First-principles data

Compound & Symmetry & Case & Method & Remark & Result \\
\hline
HfZrO4 & Pc & silver dopant on a hafnium site (Ag_{Hf}), polar orthorhombic phase, Hf and Zr in alternate (001) planes, charge -3 & r²SCAN & such values missed their lab check, which had only other elements & initial-state Zr 3d binding-energy shift from the perfect crystal (mean over 2 atoms 3.4 Å from the defect's centre) -0.59 eV; initial-state Zr 3d binding-energy shift from the perfect crystal (mean over 2 atoms 3.5 Å from the defect's centre) -0.52 eV; initial-state Zr 3d binding-energy shift from the perfect crystal (mean over 2 atoms 3.6 Å from the defect's centre) -0.63 eV \\
baddeleyite (ZrO2) & - & lead dopant on a zirconium site (Pb_{Zr}), charge -2 & r²SCAN & such values missed their lab check, which had only other elements & initial-state Zr 3d binding-energy shift from the perfect crystal (one atom 3.4 Å from the defect's centre) -0.47 eV; initial-state Zr 3d binding-energy shift from the perfect crystal (mean over 2 atoms 3.5 Å from the defect's centre, the lower in value of 2 sorts there) -0.45 eV; initial-state Zr 3d binding-energy shift from the perfect crystal (mean over 2 atoms 3.5 Å from the defect's centre, the higher in value of 2 sorts there) -0.33 eV; initial-state Zr 3d binding-energy shift from the perfect crystal (mean over 2 atoms 3.6 Å from the defect's centre) -0.38 eV; initial-state Zr 3d binding-energy shift from the perfect crystal (one atom 4.0 Å from the defect's centre) -0.51 eV \\